First-principles data

According to PBE, KNa$_2$AgO$_2$ (space group I4mm) has a wavenumber of the lowest-lying optical phonon at the Brillouin zone centre (negative if imaginary) of 72.82 cm⁻¹.
According to PBE, a two-dimensional crystal of InSe has a wavenumber of the lowest-lying optical phonon at the Brillouin zone centre (negative if imaginary) of 32.72 cm⁻¹.
According to PET-MAD-S 1.6 (machine-learned potential), In$_3$Al$_3$As$_2$Sb$_4$ (space group P3m1) has a wavenumber of the lowest-lying optical phonon at the Brillouin zone centre (negative if imaginary) of 27.02 cm⁻¹.
At the PW91 level, a two-dimensional crystal of PbSe shows a wavenumber of the lowest-lying optical phonon at the Brillouin zone centre (negative if imaginary) of 34.55 cm⁻¹.
As measured, unstrained CaF2 (fluorite, Fm-3m) has an electronic permittivity of 2.045. According to r2SCAN, fluorite CaF$_2$ (+1% equibiaxial strain in (111)) has a wavenumber of the lowest-lying optical phonon at the Brillouin zone centre (negative if imaginary) of 247.8 cm⁻¹ and an orientationally averaged electronic relative permittivity ε$_r$,∞ of 2.186.
At the MACE-MPA-0 (machine-learned potential) level, Pd3Ir3GeSi2 (space group P-6) shows a wavenumber of the lowest-lying optical phonon at the Brillouin zone centre (negative if imaginary) of 69.72 cm⁻¹.
At the GFN1-xTB (tight binding) level, fluorite-type CoSi2 (space group Fm-3m) (+1.5% shear strain between [001] and [110]) shows a wavenumber of the lowest-lying optical phonon at the Brillouin zone centre (negative if imaginary) of 304.4 cm⁻¹.
At the MACE-MPA-0+D3(BJ) (machine-learned potential) level, MgCd$_2$ZnS$_4$ (space group P3m1) shows a wavenumber of the lowest-lying optical phonon at the Brillouin zone centre (negative if imaginary) of 27.56 cm⁻¹.
At the MACE-MPA-0 (machine-learned potential) level, Ti$_2$V$_3$MoN$_6$ (space group P3m1) shows a wavenumber of the lowest-lying optical phonon at the Brillouin zone centre (negative if imaginary) of -50.43 cm⁻¹.
At the MACE-MPA-0 (machine-learned potential) level, KYAlTaO$_6$ (space group P4mm) shows a wavenumber of the lowest-lying optical phonon at the Brillouin zone centre (negative if imaginary) of -50.20 cm⁻¹.
According to PBE, VSnS$_4$ (space group Imma) has a wavenumber of the lowest-lying optical phonon at the Brillouin zone centre (negative if imaginary) of -139.0 cm⁻¹.
At the PBEsol level, Li$_2$TaPO$_6$ (space group R3) shows a wavenumber of the lowest-lying optical phonon at the Brillouin zone centre (negative if imaginary) of 186.2 cm⁻¹, an orientationally averaged electronic relative permittivity ε$_r$,∞ of 4.662, a long-wavelength index of refraction (isotropic average) of 2.159 and a Δn (n$_e$ − n$_o$) of 0.037.